Q: What does GGA-PBEsol give for the (100) face of Pt<sub>4</sub>Rh<sub>4</sub>Mo [I4/mmm] (8.2 Å film)?
A: The DOS within ~0.2 eV of E<sub>F</sub> is 1.562 states/eV per atom.

Q: What does GGA-PBEsol give for the (001) face of AlGaIr<sub>2</sub>Ca<sub>2</sub> [C2/c] (8.3 Å film)?
A: The DOS within ~0.2 eV of E<sub>F</sub> is 0.538 states/eV per atom.

Task: estimate the HISS result for Ni<sub>4</sub>Fe<sub>3</sub>Mn<sub>3</sub> [P4/mmm].
Answer: DOS within ~0.2 eV of E<sub>F</sub> 0.313 states/eV per atom, spin polarization P close to the Fermi level -37.38 % and highest spin moment of any atom 3.922 μB

Q: What does HSE give for InPdPtLa [P6<sub>3</sub>mc]?
A: The DOS within ~0.2 eV of E<sub>F</sub> is 0.442 states/eV per atom.

Q: What does rVV10 give for a 2D form of TiTe [P4/nmm] (3 layers)?
A: The DOS within ~0.2 eV of E<sub>F</sub> is 0.901 states/eV per atom.

Task: estimate the GGA-PBEsol result for the (110) face of Ga<sub>2</sub>CoRu [Fm-3m] (10.3 Å film).
Answer: DOS within ~0.2 eV of E<sub>F</sub> 0.998 states/eV per atom

Q: What does SG4 give for NbTaTi<sub>2</sub>C<sub>3</sub> [R3m]?
A: The DOS within ~0.2 eV of E<sub>F</sub> is 0.565 states/eV per atom.

Q: What does r²SCAN give for Mg3Tb [Fm-3m] (remark: doubtful)?
A: The DOS within ~0.2 eV of E<sub>F</sub> is 1.975 states/eV per atom, the average electron speed at the Fermi level is 1.374 10⁵ m/s and the spin polarization P close to the Fermi level is -77.57 %.

Task: estimate the HISS result for the (10-11) face of Sn<sub>4</sub>CuNi<sub>2</sub> [R-3m] (10.7 Å film).
Answer: DOS within ~0.2 eV of E<sub>F</sub> 0.295 states/eV per atom

Task: estimate the DFT-LDA result for a (10-11)-oriented film of In<sub>4</sub>Rh<sub>2</sub>Ir (about 8 Å thick (on the ordered crystal's own axes), with Al for the outermost In).
Answer: DOS within ~0.2 eV of E<sub>F</sub> 0.510 states/eV per atom

Task: estimate the r2SCAN+D3(BJ)-ATM result for Mg4Ag5Sn [P4/mmm].
Answer: DOS within ~0.2 eV of E<sub>F</sub> 0.258 states/eV per atom

Q: What does HSE give for Au<sub>2</sub>Pd<sub>6</sub>Pt [C2/m]?
A: The DOS within ~0.2 eV of E<sub>F</sub> is 0.924 states/eV per atom.

Task: estimate the HSE result for the (100) surface of Ni5Zn2As [I4/mmm] (3.6 Å film).
Answer: DOS within ~0.2 eV of E<sub>F</sub> 0.518 states/eV per atom

Q: What does AM05 give for the (11-20) face of Ti<sub>2</sub>TaSiC<sub>4</sub> [P3m1] (8.2 Å film)?
A: The DOS within ~0.2 eV of E<sub>F</sub> is 0.231 states/eV per atom.

Task: estimate the HSE result for Co<sub>2</sub>CsP<sub>2</sub> [I4/mmm].
Answer: DOS within ~0.2 eV of E<sub>F</sub> 0.178 states/eV per atom

Task: estimate the GGA-PBEsol result for Cr5Ir [P4/mmm].
Answer: DOS within ~0.2 eV of E<sub>F</sub> 1.022 states/eV per atom, spin polarization P close to the Fermi level 3.95 %, modulus of rigidity (Hill average) 130.5 GPa, Hill Young's modulus E<sub>H</sub> 338.4 GPa, C<sub>11</sub> 488.2 GPa and C<sub>12</sub> 135.3 GPa

Q: What does BEEF-vdW give for a 2D form of Sc<sub>4</sub>C<sub>2</sub>F<sub>3</sub> [P-3m1] (2 layers)?
A: The DOS within ~0.2 eV of E<sub>F</sub> is 0.322 states/eV per atom.

Task: estimate the OFR2 result for As [P-3m1].
Answer: DOS within ~0.2 eV of E<sub>F</sub> 0.124 states/eV per atom

Q: What does r²SCAN give for the (110) surface of VW3Cr4 [P4/mmm] (10.5 Å film)?
A: The DOS within ~0.2 eV of E<sub>F</sub> is 0.802 states/eV per atom.

Q: What does r²SCAN give for the (10-10) face of Al<sub>3</sub>Ru<sub>6</sub>NbTi<sub>2</sub> [P-3m1] (7.4 Å film)?
A: The DOS within ~0.2 eV of E<sub>F</sub> is 0.676 states/eV per atom.

Q: What does optB88-vdW give for the (001) face of AlGa<sub>2</sub>InIrCa [Pmma] (7.1 Å film)?
A: The DOS within ~0.2 eV of E<sub>F</sub> is 0.803 states/eV per atom.

Task: estimate the r²SCAN result for the (101) face of V<sub>2</sub>Sc [I4/mmm] (9.0 Å film).
Answer: DOS within ~0.2 eV of E<sub>F</sub> 1.046 states/eV per atom

Task: estimate the r2SCAN+rVV10 result for the (110) face of MnCrVGe [F-43m] (4.1 Å film) (remark: doubtful).
Answer: DOS within ~0.2 eV of E<sub>F</sub> 0.497 states/eV per atom, spin polarization P close to the Fermi level -12.96 % and highest spin moment of any atom 3.309 μB

Task: estimate the HSE result for the (11-20) face of Cu<sub>2</sub>AgRu [P3m1] (5.3 Å film).
Answer: DOS within ~0.2 eV of E<sub>F</sub> 0.380 states/eV per atom, spin polarization P close to the Fermi level -1.02 % and highest spin moment of any atom 0.740 μB

Q: What does r²SCAN give for Au<sub>2</sub>La [Imma]?
A: The DOS within ~0.2 eV of E<sub>F</sub> is 0.758 states/eV per atom.

Task: estimate the MS-PBEl result for a 2D form of ReWS<sub>4</sub> [Cm] (1 layer).
Answer: DOS within ~0.2 eV of E<sub>F</sub> 0.518 states/eV per atom

Task: estimate the r2SCAN+rVV10 result for the (010) face of Rh<sub>2</sub>Cr [Cmcm] (6.8 Å film).
Answer: DOS within ~0.2 eV of E<sub>F</sub> 1.452 states/eV per atom

Task: estimate the HSE result for the (0001) surface of Co2CuSn4 [R-3m] (8.7 Å film).
Answer: DOS within ~0.2 eV of E<sub>F</sub> 0.396 states/eV per atom

Q: What does HSE give for the (10-10) face of AlCuZr [P-62m] (22.7 Å film)?
A: The DOS within ~0.2 eV of E<sub>F</sub> is 0.453 states/eV per atom.

Q: What does GGA-PBEsol give for the (110) surface of Hf2Au3 [I4/mmm] (4.9 Å film)?
A: The DOS within ~0.2 eV of E<sub>F</sub> is 0.869 states/eV per atom.

Task: estimate the GGA-PBEsol result for the (100) face of Ga<sub>2</sub>NbTa<sub>2</sub> [P4/mbm] (6.8 Å film).
Answer: DOS within ~0.2 eV of E<sub>F</sub> 0.828 states/eV per atom

Task: estimate the r²SCAN result for Bi<sub>2</sub>PdRhBa [P2<sub>1</sub>/m].
Answer: DOS within ~0.2 eV of E<sub>F</sub> 0.578 states/eV per atom